Crystal, Space group, System, Method, Result
LaAc2V2N6, I4/mmm, -, r2SCAN meta-GGA, mean surface energy of the equilibrium shape 0.97 J/m²; share of the equilibrium shape on its main form of face 41 %; flatness of the equilibrium shape 1.73; elongation of the equilibrium shape 1; sphericity of the equilibrium shape 0.88; formation energy of a 5 nm particle -1.335 eV per atom
K3PO4, Pnma, -, r2SCAN meta-GGA, mean surface energy of the equilibrium shape 0.36 J/m²; share of the equilibrium shape on its main form of face 53 %; flatness of the equilibrium shape 1; elongation of the equilibrium shape 1.18; sphericity of the equilibrium shape 0.86; formation energy of a 5 nm particle -2.340 eV per atom
MoZr2CN2, I4/mmm, -, r2SCAN meta-GGA, mean surface energy of the equilibrium shape 1.23 J/m²; share of the equilibrium shape on its main form of face 59 %; flatness of the equilibrium shape 1.41; elongation of the equilibrium shape 1; sphericity of the equilibrium shape 0.80; formation energy of a 5 nm particle -1.085 eV per atom
rocksalt NaF, -, -, r2SCAN meta-GGA, mean surface energy of the equilibrium shape 0.38 J/m²; share of the equilibrium shape on its main form of face 100 %; flatness of the equilibrium shape 1; elongation of the equilibrium shape 1; sphericity of the equilibrium shape 0.81; formation energy of a 5 nm particle -2.936 eV per atom
PbY2S4, Cmcm, -, r2SCAN meta-GGA, mean surface energy of the equilibrium shape 0.53 J/m²; share of the equilibrium shape on its main form of face 34 %; flatness of the equilibrium shape 1.25; elongation of the equilibrium shape 1.02; sphericity of the equilibrium shape 0.87; formation energy of a 5 nm particle -1.793 eV per atom
Sr2Ca2Ni13 intermetallic, R-3m, -, r2SCAN meta-GGA, mean surface energy of the equilibrium shape 0.37 J/m²; share of the equilibrium shape on its main form of face 81 %; elongation of the equilibrium shape 1
lanthanum tin nitride (La3SnN), R-3m, -, DFT (PBEsol), mean surface energy of the equilibrium shape 0.92 J/m²; share of the equilibrium shape on its main form of face 32 %; flatness of the equilibrium shape 1; elongation of the equilibrium shape 1.21; sphericity of the equilibrium shape 0.95; formation energy of a 5 nm particle -0.843 eV per atom
cesium gallium oxide (CsGaO2), I-42d, face: (0 0 1), r2SCAN+rVV10, mean surface energy of the equilibrium shape 0.95 J/m²; share of the equilibrium shape on its main form of face 54 %; flatness of the equilibrium shape 1; elongation of the equilibrium shape 1.05; sphericity of the equilibrium shape 0.94; formation energy of a 5 nm particle -1.919 eV per atom
barium lanthanum nitride (Ba2LaN2), R-3m, -, r2SCAN+rVV10, mean surface energy of the equilibrium shape 0.43 J/m²; share of the equilibrium shape on its main form of face 39 %; flatness of the equilibrium shape 1.21; elongation of the equilibrium shape 1; sphericity of the equilibrium shape 0.89; formation energy of a 5 nm particle -0.901 eV per atom
Y19Hf2N23, P4/mmm, -, r2SCAN meta-GGA, mean surface energy of the equilibrium shape 0.71 J/m²; share of the equilibrium shape on its main form of face 55 %; flatness of the equilibrium shape 2.53; elongation of the equilibrium shape 1; sphericity of the equilibrium shape 0.74; formation energy of a 5 nm particle -1.734 eV per atom
zirconium tin oxide (ZrSnO4), P2/c, -, r2SCAN meta-GGA, mean surface energy of the equilibrium shape 1.39 J/m²; share of the equilibrium shape on its main form of face 31 %; flatness of the equilibrium shape 1.07; elongation of the equilibrium shape 1.06; sphericity of the equilibrium shape 0.93; formation energy of a 5 nm particle -2.630 eV per atom
Ca3La2Ni6 intermetallic, R-3m, -, r2SCAN+rVV10, mean surface energy of the equilibrium shape 0.82 J/m²; share of the equilibrium shape on its main form of face 44 %; flatness of the equilibrium shape 2.44; elongation of the equilibrium shape 1; formation energy of a 5 nm particle 0.018 eV per atom
gallium oxide (Ga2O3), Pnma, face: (2 1 0), r2SCAN meta-GGA, mean surface energy of the equilibrium shape 0.93 J/m²; share of the equilibrium shape on its main form of face 49 %; flatness of the equilibrium shape 1.66; elongation of the equilibrium shape 1.07; sphericity of the equilibrium shape 0.79; formation energy of a 5 nm particle -1.993 eV per atom
SbP, P2/m, -, r2SCAN+rVV10, mean surface energy of the equilibrium shape 0.41 J/m²; share of the equilibrium shape on its main form of face 41 %; flatness of the equilibrium shape 1.57; elongation of the equilibrium shape 1.57; formation energy of a 5 nm particle 0.160 eV per atom
Ni7Y14CsSi7Cl14, P-6, -, r2SCAN+rVV10, mean surface energy of the equilibrium shape 0.22 J/m²; share of the equilibrium shape on its main form of face 84 %; flatness of the equilibrium shape 9.48; elongation of the equilibrium shape 1; sphericity of the equilibrium shape 0.45
La2Ta2O7Br2, C2/m, -, r2SCAN meta-GGA, mean surface energy of the equilibrium shape 0.37 J/m²; share of the equilibrium shape on its main form of face 41 %; flatness of the equilibrium shape 1.08; elongation of the equilibrium shape 1.93; formation energy of a 5 nm particle -3.076 eV per atom
KAsF6, R-3m, -, r2SCAN meta-GGA, mean surface energy of the equilibrium shape 0.14 J/m²; share of the equilibrium shape on its main form of face 69 %; flatness of the equilibrium shape 1; elongation of the equilibrium shape 1.57; sphericity of the equilibrium shape 0.88; formation energy of a 5 nm particle -2.627 eV per atom
rhodium silicide (Rh3Si), I4/mcm, -, r2SCAN meta-GGA, mean surface energy of the equilibrium shape 2.18 J/m²; share of the equilibrium shape on its main form of face 37 %; flatness of the equilibrium shape 1; elongation of the equilibrium shape 1; sphericity of the equilibrium shape 0.97; formation energy of a 5 nm particle -0.291 eV per atom
Na2TiGeO5, P4/nmm, -, r2SCAN meta-GGA, mean surface energy of the equilibrium shape 0.77 J/m²; flatness of the equilibrium shape 1.75; elongation of the equilibrium shape 1; sphericity of the equilibrium shape 0.85; formation energy of a 5 nm particle -2.352 eV per atom
ScGdTeO6, P321, -, r2SCAN meta-GGA, mean surface energy of the equilibrium shape 1.29 J/m²; share of the equilibrium shape on its main form of face 59 %; flatness of the equilibrium shape 1.06; elongation of the equilibrium shape 1; sphericity of the equilibrium shape 0.95; formation energy of a 5 nm particle -2.588 eV per atom
Ag2Si2O5, I4/mcm, -, r2SCAN meta-GGA, mean surface energy of the equilibrium shape 0.76 J/m²; share of the equilibrium shape on its main form of face 52 %; flatness of the equilibrium shape 1; elongation of the equilibrium shape 1.53; sphericity of the equilibrium shape 0.90; formation energy of a 5 nm particle -1.908 eV per atom
Ti24TaN26, P3m1, -, r2SCAN meta-GGA, mean surface energy of the equilibrium shape 0.79 J/m²; share of the equilibrium shape on its main form of face 65 %; flatness of the equilibrium shape 4.41; elongation of the equilibrium shape 1; sphericity of the equilibrium shape 0.61; formation energy of a 5 nm particle -1.768 eV per atom
Zr2SeS, P42/n, -, r2SCAN meta-GGA, mean surface energy of the equilibrium shape 0.50 J/m²; share of the equilibrium shape on its main form of face 44 %; flatness of the equilibrium shape 1; elongation of the equilibrium shape 1.08; sphericity of the equilibrium shape 0.85; formation energy of a 5 nm particle -1.219 eV per atom
tin phosphide (SnP3), R-3m, -, r2SCAN+rVV10, mean surface energy of the equilibrium shape 0.50 J/m²; share of the equilibrium shape on its main form of face 53 %; flatness of the equilibrium shape 1.76; elongation of the equilibrium shape 1; sphericity of the equilibrium shape 0.84; formation energy of a 5 nm particle 0.050 eV per atom
aluminum vanadium oxide (AlV2O4), Fd-3m, face: (2 1 1), r2SCAN meta-GGA, mean surface energy of the equilibrium shape 1.98 J/m²; flatness of the equilibrium shape 1; elongation of the equilibrium shape 1; sphericity of the equilibrium shape 0.96; formation energy of a 5 nm particle -2.675 eV per atom
NaSc36As32Te8, P3m1, -, r2SCAN+rVV10, mean surface energy of the equilibrium shape 0.42 J/m²; share of the equilibrium shape on its main form of face 66 %; flatness of the equilibrium shape 4.29; elongation of the equilibrium shape 1; sphericity of the equilibrium shape 0.62; formation energy of a 5 nm particle -1.415 eV per atom
mercury tin selenide (HgSn13Se26), P-1, -, r2SCAN+rVV10, mean surface energy of the equilibrium shape 0.26 J/m²; share of the equilibrium shape on its main form of face 54 %; flatness of the equilibrium shape 2.93; elongation of the equilibrium shape 1.06; sphericity of the equilibrium shape 0.75; formation energy of a 5 nm particle -0.340 eV per atom
cesium lutetium hafnium oxide (CsLuHf2O6), R-3, -, r2SCAN meta-GGA, mean surface energy of the equilibrium shape 0.49 J/m²; share of the equilibrium shape on its main form of face 56 %; flatness of the equilibrium shape 3.32; elongation of the equilibrium shape 1; sphericity of the equilibrium shape 0.73; formation energy of a 5 nm particle -3.324 eV per atom
Li3Co4Al5 intermetallic, P4/mmm, -, r2SCAN meta-GGA, mean surface energy of the equilibrium shape 0.96 J/m²; share of the equilibrium shape on its main form of face 62 %; flatness of the equilibrium shape 3.32; elongation of the equilibrium shape 1; sphericity of the equilibrium shape 0.73
lanthanum yttrium nitride (LaY2N3), P4/nmm, -, r2SCAN meta-GGA, mean surface energy of the equilibrium shape 0.55 J/m²; share of the equilibrium shape on its main form of face 52 %; flatness of the equilibrium shape 2.34; elongation of the equilibrium shape 1; sphericity of the equilibrium shape 0.76; formation energy of a 5 nm particle -1.682 eV per atom
NaHf5Ge5Sb5, P4/nmm, -, r2SCAN+rVV10, mean surface energy of the equilibrium shape 0.67 J/m²; share of the equilibrium shape on its main form of face 67 %; flatness of the equilibrium shape 4.11; elongation of the equilibrium shape 1; sphericity of the equilibrium shape 0.67; formation energy of a 5 nm particle -0.378 eV per atom
Hf2Ge2TeSe, P4mm, -, r2SCAN+rVV10, mean surface energy of the equilibrium shape 0.64 J/m²; share of the equilibrium shape on its main form of face 67 %; flatness of the equilibrium shape 4.32; elongation of the equilibrium shape 1; sphericity of the equilibrium shape 0.66; formation energy of a 5 nm particle -0.765 eV per atom